Simulation summary

We ran HSE06 on MgZr2Au3 in P4/mmm (same cell size and shape as MgTi2Au3) and found that its density of states within about 0.2 eV of the Fermi level is 0.511 states/eV per atom.
When muriate of potash in Cmcm is calculated with MS0, the calculated band gap is 5.46 eV. Experimentally, KCl (rocksalt, Fm-3m) has a band gap of 8.4 eV.
We ran r2SCAN+D3(BJ) on Sb4Se3 in R-3m (+1% uniaxial strain along [1-100]) and found that its energy relative to the unstrained cell is 0.526 meV/atom and its uniaxial stress, positive in tension is 0.600 GPa.
When CaZrPbO5 in P-1 (+1.2% [100] uniaxial strain) is calculated with r2SCAN, the volume is 14.2 Å³/atom.
When CsRb2MgBr5 in Immm is calculated with PBEsol, the elastic Debye temperature is 143.6 K.
When ZrIr2Pd in P4/mmm (same cell size and shape as ZrIr2Ni) is calculated with PBEsol, the calculated band gap is 0.00 eV.
When Li4HgN2 in R-3m is calculated with r2SCAN, the calculated smallest direct gap is 1.635 eV.
When wolframite-type nickel(II) molybdate (-3% (001) biaxial strain, out-of-plane dimension fixed) is calculated with MACE-MPA-0+D3(BJ) (machine-learned potential) (remark: not the ground state), the energy relative to the unstrained cell is 25.28 meV/atom and the mean in-plane stress, positive in tension is -13.65 GPa.